Computed values

- Cd4Te2SSe (Cm, no. 8): LAK (remark: doubtful: it includes the strain energy of another functional's geometry) energy of mixing from Cd4S3Se and Cd4Te3Se in the Cm structure 22.69 meV/atom